{"compound": "hydroxylated α-Al2O3(0001) slab carrying 15.3 bridging OH groups per square nanometer of surface", "system": "C atom (bonded to 3 H and N; one of 2 alike) of intact adsorbed AlH3(NEtMe2), areal coverage of 0.73 per square nanometer", "method": "r²SCAN+rVV10", "minimum bond distance r_min(C–H) [angstrom]": 1.09, "largest bonded C–H distance [angstrom]": 1.10, "carbon–nitrogen bond length [angstrom]": 1.47, "vertical position with respect to the top non-H surface atom prior to adsorption [angstrom]": 4.8}
{"compound": "hydroxyl-covered monoclinic HfO2(-111) with OH densities of 2.3 nm⁻² (terminal) and 2.3 nm⁻² (bridging)", "system": "C atom (in C4H10Ga; bonded to 2 H, C and Ga; one of 2 alike) of the adsorbed product of the step O-H* + GaEt3 → O-GaEt2* + C2H6, areal coverage of 0.76 per square nanometer", "method": "r²SCAN+rVV10", "remark": "the product may have lower forms", "minimum bond distance r_min(C–H) [angstrom]": 1.09, "largest bonded C–H distance [angstrom]": 1.10, "C-C bond distance [angstrom]": 1.53, "carbon–gallium bond length [angstrom]": 1.97, "vertical position with respect to the top non-H surface atom prior to adsorption [angstrom]": 1.9}